DFT results

(11$\bar{2}$0) LiSbO$_{3}$ surface [R$\bar{3}$c], slab thickness = 5.2 Å
functional: PBEsol
VBM depth below vacuum: 7.09 eV